Calculated properties

formula, system, functional, remark, result
HCO on C₂H₅/Ru(10-15) at a precoverage of 5.9 C₂H₅/nm², supercell area of 1.35 nm², optB88-vdW//rev-vdW-DF2, "the same calculation in rev-vdW-DF2 missed its lab check on clean surfaces; the layer rearranges into a higher form than its reference, and a lower one may exist; the layer has a lower arrangement that the search missed; the search may have missed a lower arrangement of the layer", "formation energy (against CH4(g), H2O(g) and H2(g)) 1.14 eV; change in adsorption energy from the clean surface (positive if weaker) 0.43 eV"
"cyclo[C(CHCH)CHCHCHCH] adsorbate on Ni/Si-terminated NiSi(010), Miller indices for b < a < c", -, rev-vdW-DF2, this method missed its lab check, formation energy (against CH4(g) and H2(g)) 6.59 eV
oxygen vacancy near the SiO₂/Si(001) interface, "3.1 Å deep in amorphous SiO₂ measured from interface 2, site bonded to 2 Si atoms, Fermi level at the VBM of Si, O₂ molecules as reservoir", r²SCAN, one site in one model; the carrier is trapped on other atoms nearby; its rebonding leaves an atom further out short of a bond; the defect moves or rebonds away from this site; not checked against measurements, formation energy (charge +1) 7.11 eV
Ir(Me-amd)(CO) adsorbed on Si-terminated IrSi(011) (axes b < a < c) precovered with 15.3 Si per nm², "1.57 nm² cell, Me-amd: N,N'-dimethylacetamidinate", rev-vdW-DF2, this method missed its lab check on clean surfaces; the surface itself rearranges; the layer is metastable, "formation energy (against Ir(s), CH4(g), NH3(g), H2O(g) and H2(g)) 3.47 eV; change in adsorption energy from the clean surface (positive if weaker) -0.50 eV"
N(CH3)2 adsorbed on Mo(321) precovered with 7.2 C per nm², 1.67 nm² cell, RPBE//rev-vdW-DF2, the same calculation in rev-vdW-DF2 missed its lab check on clean surfaces; the surface itself rearranges, "formation energy (against CH4(g), NH3(g) and H2(g)) 0.66 eV"
interstitial oxygen near the interface between amorphous Al₂O₃ and the underlying amorphous SiO₂, "0.1 Å into amorphous SiO₂ from interface 2, bonded to 1 Al + 1 O at charge +1 and to 3 Al at charge -2, EF at the VBM of amorphous Al₂O₃, relative to O₂ molecules", HSE, one site in one model; not checked against measurements, formation energy (charge 0) 0.83 eV; formation energy (charge -1) 2.76 eV; formation energy (charge -2) 4.00 eV
N* on Ir(111) with 7.8 pre-adsorbed CO* per nm², supercell area of 1.03 nm², rev-vdW-DF2, this method missed its lab check on clean surfaces, formation energy (against NH3(g) and H2(g)) 0.88 eV; change in adsorption energy from the clean surface (positive if weaker) 0.39 eV
interstitial O in the Al₂O₃/Ge(001) interface region, "0.5 Å into the Ge from interface 2, the lower (001) face of Ge against Al2O3, bonded to 3 Ge at charge 0, bonded to 1 Al + 2 Ge at charge -2, Fermi level at the VBM of Ge, against O2 molecules", r²SCAN, one site in one model; includes a wider rearrangement of the stack; the defect moves or rebonds away from this site; not converged with the cell's size; not checked against measurements, formation energy (charge -1) -1.45 eV
SiH2I adsorbed on Si-terminated tetragonal MoSi2(112) precovered with 5.6 I per nm², 1.24 nm² cell, optB88-vdW//rev-vdW-DF2, "the same calculation in rev-vdW-DF2 missed its lab check on clean surfaces; the surface itself rearranges; the layer rearranges into a higher form than its reference, and a lower one may exist; an adsorbed state may be short-lived; the search may have missed a lower arrangement of the layer", "formation energy (against SiH4(g), HI(g) and H2(g)) -0.90 eV; change in adsorption energy from the clean surface (positive if weaker) 0.88 eV"
Zr(C₂H₅)I₃ on aluminum-terminated D0₂₃-structured ZrAl₃(110), -, optB88-vdW//rev-vdW-DF2, the same calculation in rev-vdW-DF2 missed its lab check, "formation energy (against Zr(s), CH4(g), HI(g) and H2(g)) -5.29 eV"
N_O near the a-Al₂O₃/a-InGa₃Zn₂O₈ interface, "0.2 Å into the amorphous InGa3Zn2O8 from interface 1, at a site bonded to 1 Al + 1 Ga + 1 Zn, Fermi level at the VBM of amorphous InGa3Zn2O8, against N2 molecules and O2 molecules", HSE, one site in one model; not converged with the cell's size; not checked against measurements, formation energy (charge +1) 2.51 eV
interstitial oxygen in amorphous indium gallium oxide (In:Ga = 1:1), "site in which it sits as a peroxide ion with charge 0, the two O atoms having In neighbours at 2.26, 2.31, 2.41 Å and at 2.16, 2.30 Å respectively, Fermi level at E_CBM, μ_O = ½E_tot(O₂)", HSE, "a learned potential made the glass; not checked against measurements, and a related check on crystals missed; a single hole may be bound too weakly; one site in one model; a lower form of another sort isn't counted", formation energy (charge -1) 0.43 eV
SiH₂I on Si-terminated C54 TiSi₂(111) with 5.9 preadsorbed I atoms per nm², supercell area of 1.36 nm², optB88-vdW//rev-vdW-DF2, the same calculation in rev-vdW-DF2 missed its lab check on clean surfaces; the layer has a lower arrangement that the search missed, "formation energy (against SiH4(g), HI(g) and H2(g)) -0.87 eV; change in adsorption energy from the clean surface (positive if weaker) 0.59 eV"
SiH₂Cl adsorbed on I-precovered (5.9 nm⁻²) Si-terminated Mo₃Si(110), supercell area of 1.35 nm², optB88-vdW//rev-vdW-DF2, the same calculation in rev-vdW-DF2 missed its lab check on clean surfaces, "formation energy (against SiH4(g), HCl(g) and H2(g)) -0.34 eV; change in adsorption energy from the clean surface (positive if weaker) 1.59 eV"
SiH2CH3 adsorbed on Si-terminated PtSi(011) (axes b < a < c) precovered with 4.4 PF3 per nm², 1.58 nm² cell, optB88-vdW//rev-vdW-DF2, the same calculation in rev-vdW-DF2 missed its lab check on clean surfaces; the layer rearranges into a lower form than its reference; the search may have missed a lower arrangement of the layer, "formation energy (against CH4(g), SiH4(g) and H2(g)) 0.04 eV; change in adsorption energy from the clean surface (positive if weaker) 0.84 eV"
interstitial fluorine near the interface between amorphous HfO₂ and the underlying amorphous InGa₃Zn₂O₈, "depth of 5.4 Å in amorphous InGa₃Zn₂O₈ from interface 1, 1 Ga neighbor(s) in charge state +1, 2 Zn neighbor(s) in charge state -1, EF = E_VBM of a-InGa₃Zn₂O₈, referenced to molecular F₂", r²SCAN, one site in one model; not checked against measurements, formation energy (charge 0) -0.88 eV; formation energy (charge -1) -0.87 eV
SiH₂SiH₂ on Ni-terminated δ-Ni₂Si(100) (b < a < c setting) with 13.4 Si nm⁻² preadsorbed, supercell area of 1.05 nm², optB88-vdW//rev-vdW-DF2, the same calculation in rev-vdW-DF2 missed its lab check on clean surfaces; the surface itself rearranges, formation energy (against SiH4(g) and H2(g)) -0.93 eV; change in adsorption energy from the clean surface (positive if weaker) 1.31 eV
interstitial H near the interface of Hf0.5Zr0.5O2/SiO2 on Si(001), "6.5 Å into the Si from interface 1, the upper (001) face of Si against SiO2, bonded to 2 Si at charge +1, bonded to 1 Si at charge -1, Fermi level at the VBM of Si, against H2 molecules", HSE, one site in one model; its depth differs with its charge; not checked against measurements, formation energy (charge -1) 2.41 eV
CHCHNH* on Al-terminated NiAl(100), -, optB88-vdW//rev-vdW-DF2, the same calculation in rev-vdW-DF2 missed its lab check, "formation energy (against CH4(g), NH3(g) and H2(g)) 0.52 eV"
Si vacancy near the interface of a SiO₂ layer on 4H-SiC(1-100), "5.5 Å into the 4H-SiC from interface 1, at a site bonded to 4 C, Fermi level at the VBM of 4H-SiC, against Si", HISS, one site in one model; the defect moves or rebonds away from this site; not checked against measurements, formation energy (charge +2) 3.94 eV; formation energy (charge +1) 5.39 eV; formation energy (charge 0) 7.76 eV
Ga vacancy (V_Ga) near the Al₂O₃/Ga-terminated GaAs(001) interface, "6.1 Å into the GaAs from interface 1, the upper cation-terminated (001) face of GaAs against Al2O3, at a site bonded to 4 As, Fermi level at the VBM of GaAs, against α-Ga", r²SCAN, one site in one model; the defect moves or rebonds away from this site; not checked against measurements, formation energy (charge 0) 3.92 eV
Hf(cyclo[C(CH2)CHCHCHCH])(CH3O)(MeCp)(CH3) adsorbed on Si-terminated HfSi(210) (axes b < c < a), -, RPBE//rev-vdW-DF2, "the same calculation in rev-vdW-DF2 missed its lab check; an adsorbate's ring lies on the surface, and has nearly left its metal", "formation energy (against Hf(s), CH4(g), H2O(g) and H2(g)) 14.52 eV"
As vacancy in the interface region of Al₂O₃ on As-terminated In₀.₅Ga₀.₅As(001), "3.8 Å into the In0.5Ga0.5As from interface 1, the upper As-terminated (001) face of In0.5Ga0.5As against Al2O3, at a site bonded to 2 Ga + 2 In, Fermi level at the VBM of In0.5Ga0.5As, against grey As", HSE, one site in one model; includes a wider rearrangement of the stack; not converged with the cell's size; not checked against measurements, formation energy (charge -1) 3.09 eV; formation energy (charge -2) 3.88 eV
O at an interstitial site in a-In₂O₃, "mean over 7 sites with 4 In around the defect's anion, Fermi level at the conduction band minimum, against ½O2", HSE, "a learned potential made the glass; not checked against measurements, and a related check on crystals missed", formation energy (charge -2) -0.48 eV
CH2 adsorbed on Si-terminated NiSi2(111) precovered with 15.6 Si per nm², 1.15 nm² cell, optB88-vdW//rev-vdW-DF2, the same calculation in rev-vdW-DF2 missed its lab check on clean surfaces; the surface itself rearranges; an adsorbed state may be short-lived, formation energy (against CH4(g) and H2(g)) 0.88 eV; change in adsorption energy from the clean surface (positive if weaker) -0.17 eV
Al(CH₃)₂ adsorbate on the Al termination of Al₃Ti(110) with an existing CH₃ adlayer (8.6 CH₃ nm⁻²), supercell area of 1.4 nm², r²SCAN+rVV10//rev-vdW-DF2, the same calculation in rev-vdW-DF2 missed its lab check on clean surfaces; the layer rearranges into a lower form than its reference; an adsorbed state may be short-lived; the layer is metastable, "formation energy (against Al(s), CH4(g) and H2(g)) 2.96 eV; change in adsorption energy from the clean surface (positive if weaker) 2.46 eV"
interstitial oxygen in amorphous indium gallium oxide (In:Ga = 2:1), "at a site where it rests at charge 0 as a peroxide ion, with O bonded to In at 2.18 Å, In at 2.23 Å, In at 2.26 Å, and O bonded to In at 2.17 Å, In at 2.43 Å, In at 2.56 Å, Fermi level at the conduction band minimum, against ½O2", HISS, "a learned potential made the glass; not checked against measurements, and a related check on crystals missed; one site in one model", formation energy (charge -2) -1.87 eV
Cu interstitial near the SiO₂/Si₃N₄ interface, "0.5 Å into the amorphous SiO2 from interface 2, bonded to 2 N + 2 O at charge +2, bonded to 1 N + 1 O + 2 Si at charge -1, Fermi level at the VBM of amorphous Si3N4, against fcc Cu", HSE, one site in one model; not converged with the cell's size; a hybrid's energy for a metal is a doubtful reference; not checked against measurements, formation energy (charge -1) 6.13 eV
RuCp adsorbed on Al/Ru-terminated RuAl(110), -, optB88-vdW//rev-vdW-DF2, the same calculation in rev-vdW-DF2 missed its lab check, "formation energy (against Ru(s), CH4(g) and H2(g)) 4.86 eV"
In_Si near the a-SiO₂/a-InGaZnO₄ interface, "0.3 Å into the amorphous SiO2 from interface 2, at a site bonded to 4 O, Fermi level at the VBM of amorphous InGaZnO4, against tetragonal In and Si", HISS, one site in one model; a hybrid's energy for a metal is a doubtful reference; not checked against measurements, formation energy (charge +1) 5.64 eV; formation energy (charge 0) 6.52 eV; formation energy (charge -1) 7.86 eV
HfHNF/HfN(100) with mixed Hf/N termination, -, RPBE//rev-vdW-DF2, the same calculation in rev-vdW-DF2 missed its lab check, "formation energy (against Hf(s), HF(g), NH3(g) and H2(g)) -2.62 eV"
V_N near the Si₃N₄/Al₀.₂₅Ga₀.₇₅N interface on the polar faces of Al₀.₂₅Ga₀.₇₅N, "5.0 Å into the amorphous Si3N4 from interface 1, the metal face, (0001), of Al0.25Ga0.75N against Si3N4, at a site bonded to 3 Si, Fermi level at the VBM of Al0.25Ga0.75N, against N2 molecules", HISS, one site in one model; includes a wider rearrangement of the stack; its rebonding leaves an atom further out short of a bond; not checked against measurements, formation energy (charge +3) -6.29 eV